At the r2SCAN level, RhIrZn₆ (#25) (remark: metallic, and in good metals electrons carry most of the heat) shows a B/G ratio of 3.31, a compressional wave velocity of 4.48 km/s, a transverse speed of sound of 2.08 km/s, an average sound speed v_avg of 2.34 km/s, a Debye temperature of 292 K and a minimum phonon thermal conductivity of 0.84 W/m-K.
At the r2SCAN level, Pd₃Pt₃Ag₂ (#12) shows a shortest Pt–Pt distance of 2.64 Å, a shortest Ag–Ag distance of 2.78 Å and a closest Pd–Pt contact distance of 2.78 Å.
According to r²SCAN+rVV10, BiP (#12) has a reflectivity at 450 nm of 45 %, a reflectivity at 550 nm of 59 %, a reflectivity at 633 nm of 64 % and a reflectivity at 650 nm of 65 %.
At the r2SCAN level, Nb₆PtGe (#200) shows a L* (CIELAB colour) of 85, a color coordinate a* of 2, a b* of 3 and a C* value in CIELAB color space of 4.
At the r2SCAN level, Ti2NbMo3 (Imma) shows a closest Nb–Mo contact distance of 2.72 Å and a closest Ti–Mo contact distance of 2.73 Å.
According to r²SCAN+rVV10, C₆H₁₆Cl₄MnN₂ (#11) has a closest N–H contact distance of 1.04 Å, a closest H–C contact distance of 1.09 Å and a closest Mn–Cl contact distance of 2.32 Å.
At the HSE06 level, KBiCdCl₆ (#163) shows a calculated minimum vertical gap between the valence and conduction bands of 5.10 eV, a calculated energy gap including spin-orbit interaction of 3.96 eV and a calculated smallest same-k valence-to-conduction gap with SOC of 3.99 eV.
According to r²SCAN shifted to the HSE06 gap, NaC₂N₃ (#14) has a n(0) of 1.81, a clamped-ion dielectric permittivity ε(∞) of 3.28, an index of refraction n for 589 nm light of 1.86, a Δn (long-wavelength limit) of 0.410, a Δn(589 nm) of 0.455 and a V-number of 21. Experiment gives it a refractive index of 1.489 (single crystal, at 589 nm, middle principal value).
According to r²SCAN+rVV10, Cs₃Dy₃HfS₈ (#166) has a closest Hf–S contact distance of 2.58 Å, a closest Dy–S contact distance of 2.72 Å and a closest Cs–S contact distance of 3.45 Å.
At the r2SCAN level, recoil-free γ-ray resonance absorption by tin-119 in Nb₁₀Sn₇ (#162) shows a mean isomer shift δ with respect to CaSnO₃ or SnO₂ of 1.61 mm/s.
At the r2SCAN level, Ba₄InTaO₈ (#65) shows an absolute value of the nuclear quadrupole coupling constant of tantalum of 266 MHz and a max. NQR freq. (Ta) of 55.2 MHz.
According to r2SCAN, TbFe6Ga6 (Immm) has a bulk modulus B of 125 GPa.
At the r2SCAN level, Mg₂Au₃Al (#65) shows a volume-normalized absorption cross section of a small nanosphere in water (400–700 nm) of 8.3 μm²/μm³ and a volume-normalized absorption cross section of a small nanosphere in water (700–1350 nm) of 2.2 μm²/μm³.
According to r2SCAN, BaHgF₆ (#166) has an E_f of -2.2 eV/atom.
At the r2SCAN level, Sr8In2Ga (C2/m) shows a 5s-projected electron count per In site in the occupied bands of 1.6, a DOS-weighted average of E − E_F over occupied In 5s states of -5.07 eV, a 5p-projected electron count per In site in the occupied bands of 3.8, a DOS-weighted average of E − E_F over occupied In 5p states of -0.90 eV, a 4s-projected electron count per Ga site in the occupied bands of 1.7 and a DOS-weighted average of E − E_F over occupied Ga 4s states of -5.59 eV.
At the HSE06 level, BaGa₂Se₄ (#66) shows a calculated band gap of 2.8 eV.